Calculated properties

formula; space group; system; method; remark; result
bare β-Ga2O3(010); -; "C atom (in C6H18HfN3; bonded to 3 H and N; 2.4 Å above the adsorbate-free surface's top heavy atom) of the adsorbed product of the step Hf(NMe2)4 → Hf(NMe2)3* + NMe2*, coverage 0.73 per nm²"; r²SCAN ΔSCF on r²SCAN+rVV10 geometries; "its lab check passed, but had no case like this; the surface is metastable, as it has a lower form; the product may have lower forms"; binding energy E_b of the carbon 1s level with respect to the vacuum level of the surface without adsorbates (calibrated to one measured line) 291.21 eV
rearranged form of fluorinated monoclinic HfO2(-111), with F, after adsorbing 3.1 HF per nm²; -; removal of one surface atom as HfF4(g), 1.31 nm² cell; HSE06//r²SCAN+rVV10; "not checked against measurements; a rebuilt layer, which a real surface needn't reach; an upper bound"; removal energy of the most easily removed site found, with surface species providing any ligands 1.85 eV
molybdenum; Im-3m, No. 229; Ru_Mo + H_i defect complex, 108-site supercell, pair separation 1.75 Å, 2 common host neighbors, H coordinated by 3 Mo; PBEsol on rescaled r²SCAN geometries; not checked against measurements; binding energy E_b (positive values indicate an attractive interaction) 0.126 eV
H interstitial in an amorphous In-Mg mixed oxide (In:Mg = 5:1 by moles of metal); -; In–H–In bridge in charge state -1, bonds of 1.91 and 1.95 Å, min. H···O separation 2.51 Å; DFT (r2SCAN); "a learned potential made the glass; this method's wavenumbers just missed their lab check"; "maximum harmonic vibrational wavenumber of H 1437 cm-1; net charge on H by Bader partitioning -0.47 e"
otherwise adsorbate-free GaAs(110) surface; -; reaction CH3* + H* → CH4(g) (recombinative desorption) at two bonded surface atoms (Ga-CH3 and Bi-H), in-plane supercell area 1.35 nm²; r²SCAN+rVV10; this method missed its lab check on barriers; "E_act 0.87 eV; activation energy of the reverse reaction starting from the adsorbed products 1.84 eV"
B-niobium(V) oxide; C2/c, No. 15; substitutional Br impurity at the O site, occupying 4e with 2 Nb neighbours at an average 1.93 Å; r²SCAN with HSE06 band edges; "a further charge may be stable; this method missed its lab check"; "highest stable charge state 7 e; lowest thermodynamically stable charge state 0.00 e"
amorphous Si3N4 slab bearing 4.3 NH2 and 4.3 NH per square nanometer of surface; -; etch step (*N)3Si(NH2) + HF(g) → (*N)2SiF(NH2) + *NH (HF breaking the Si-N back bond, with a neighbouring group of the surface as the proton's relay), Si site with initial Si-N bond lengths of 1.72, 1.75, 1.77 and 1.77 Å, cleavage of the 1.77 Å bond, 1.16 nm² surface cell; r²SCAN+rVV10; "not checked against measurements; its edge-sharing tetrahedra may be unusually reactive; one patch of a glass that a learned potential made; one site of one small amorphous model; the surface is metastable, as it has a lower form"; product energy relative to the separated reactants -1.22 eV
antiparallel heterostructure with MgBr2 as the upper layer and GaSe as the lower layer, going from AbbA BaC to AbbA CbA stacking by sliding; -; stacking listed bottom to top, anions in uppercase, layers strained to a common in-plane lattice constant; optB86b-vdW; not checked against measurements; "a-axis lattice constant 3.791 Å; change in electrostatic potential difference across the slab (vacuum above minus vacuum below) 29.2 mV; half the magnitude of the change in 2D out-of-plane polarization on switching 0.129 pC/m"
aqueous cleavage of the Si-O bond of Si(OH)3-OAs(OH)2 (a cluster model of arsenic-doped oxide) by OH⁻ with N(CH3)4⁺; -; 1 M pre-complexed etchant, +3 explicit H2O, associative route; ωB97M-V/C-PCM//B3LYP-D4; "this method missed its lab check; the change with temperature is unreliable"; base-10 logarithm of the per-bond Eyring rate in s⁻¹ at 80 °C and a pre-associated etchant concentration of 1 mol L⁻¹ 4.1
hydroxylated wurtzite ZnO(0001) surface with 5.6 OH per nm² in bridge sites; -; reacted SiHCl3 (split into Cl2HSi (on O) and Cl (on Zn)), areal coverage of 0.92 per square nanometer; r²SCAN on r²SCAN+rVV10 geometries; "the slab has an unscreened polarization field; other products may be lower"; vacuum-level shift upon adsorption (vs. the adsorbate-free surface) 1.69 eV
diamond (carbon); -; complex of S at a substitutional site and N at a substitutional site, charge +2, spin 1/2, about C3v symmetry, nucleus: S with 3 C at 1.68 Å and 1 N at 1.98 Å, part of the defect, 1.98 Å from the atom with the most spin; hybrid DFT (HSE06); the isotropic part lacks core polarization; "³³S A-tensor eigenvalue with the smallest absolute value 200 MHz; sulfur-33 hyperfine interaction principal value of second-largest magnitude 200 MHz; sulfur-33 hyperfine interaction principal value of greatest magnitude 329 MHz"
rhombohedral molybdenum disulphide; -; substitutional Er impurity at the Mo site; hybrid DFT (HSE06); -; "nearest-neighbour Er–S distance, charge state -1 2.58 Å; erbium displacement from the lattice site in the -1 charge state 0.01 Å; nearest-neighbour Er–S distance, charge state -2 2.58 Å; erbium displacement from the lattice site in the -2 charge state 0.01 Å; nearest-neighbour Er–S distance, charge state -3 2.58 Å; erbium displacement from the lattice site in the -3 charge state 0.02 Å"